Calculations on LaAgOS (Cmme) with PBE0 yield a calculated lowest direct bandgap of 3.510 eV. With DFT (PBEsol), we obtain for Ir2Zn3 intermetallic (R-3m) a lowest optical phonon frequency at Γ (imaginary shown as negative) of 66.48 cm⁻¹. Calculations on CGe2Si5 (I-42m) ([110]–[001] shear strain: +1.5%) with HISS yield a calculated lowest direct bandgap of 1.163 eV, a strain energy Es of 1.313 meV/atom and a shearing stress of 1.613 GPa. With SG4, we obtain for NiRu2 intermetallic (P-3m1) a Debye temperature derived from elastic moduli of 508.1 K.